With DFT (r2SCAN), we obtain for cubic GaRh7 (No. 225) (keeping the Co7Ga lattice) a mean distance to the closest neighbouring atom of 2.510 Å and a Rh-site bond length averaged over the 12 nearest neighbours of 2.510 Å.

Calculations on rhombohedral MgLiH3 (No. 161) (shear strain of +2.25% between the [11-20] and [1-100] directions) with DFT (r2SCAN) yield a mean distance to the closest neighbouring atom of 1.914 Å, a minimum distance from Li to its nearest neighbors of 1.914 Å and a longest Li–neighbour distance in the first coordination sphere of 2.088 Å.

With DFT (r2SCAN), we obtain for tetragonal CdNaAgSiS4 (No. 82) (keeping the AgCuCdSiS4 lattice) a mean distance to the closest neighbouring atom of 2.239 Å and a Na-site bond length averaged over the 4 nearest neighbours of 2.495 Å.

Calculations on cristobalite-type germanium(IV) oxide (No. 92) with DFT (r2SCAN) (remark: doubtful: two programs disagree under PBEsol) yield a mean distance to the closest neighbouring atom of 1.744 Å and an average distance between O and its 2 nearest neighbours of 1.745 Å.

With DFT (r2SCAN), we obtain for Mg4Se3Te (Cm) (+1% uniaxial strain along [010], other dimensions held) a mean distance to the closest neighbouring atom of 2.610 Å, a minimum distance from Mg to its nearest neighbors of 2.574 Å and a longest Mg–neighbour distance in the first coordination sphere of 2.769 Å.

With r2SCAN+D3(BJ), we obtain for monoclinic BiSAt (No. 11) (+4.5% uniaxial deformation along [100], cell otherwise fixed) a mean distance to the closest neighbouring atom of 2.880 Å, a minimum distance from At to its nearest neighbors of 3.315 Å and a longest At–neighbour distance in the first coordination sphere of 3.438 Å.

With DFT (r2SCAN), we obtain for monoclinic OsRb2O2F4 (No. 12) (shear strain of +2.25% between the [010] and [100] directions) a mean distance to the closest neighbouring atom of 2.112 Å, a minimum distance from Rb to its nearest neighbors of 2.932 Å and a longest Rb–neighbour distance in the first coordination sphere of 3.275 Å.

With hybrid DFT (HSE06), we obtain for monoclinic Lu2Ge2O7 (lutetium digermanate) (No. 12) (keeping the Sc2Ge2O7 lattice) a mean distance to the closest neighbouring atom of 1.788 Å and a Lu-site bond length averaged over the 6 nearest neighbours of 2.164 Å.

With DFT (r2SCAN), we obtain for rhombohedral Ag3K3P2 (No. 166) (keeping the K3Ag3As2 lattice) a mean distance to the closest neighbouring atom of 2.859 Å and a P-site bond length averaged over the 3 nearest neighbours of 2.471 Å.

With DFT (r2SCAN), we obtain for tetragonal In5AlNi2Rh4 (No. 139) (keeping the Co4Ni2AlIn5 lattice) a mean distance to the closest neighbouring atom of 2.616 Å and a Rh-site bond length averaged over the 14 nearest neighbours of 2.831 Å.

Calculations on tetragonal TiAl3 (titanium trialuminide) (No. 139) (keeping the CrAl3 lattice) with DFT (r2SCAN) yield a mean distance to the closest neighbouring atom of 2.703 Å and a Ti-site bond length averaged over the 12 nearest neighbours of 2.751 Å.

Calculations on rhombohedral ZnSrBaSi (No. 160) (keeping the BaSrZnAl lattice) with DFT (r2SCAN) yield a mean distance to the closest neighbouring atom of 3.005 Å and a Si-site bond length averaged over the 3 nearest neighbours of 2.609 Å.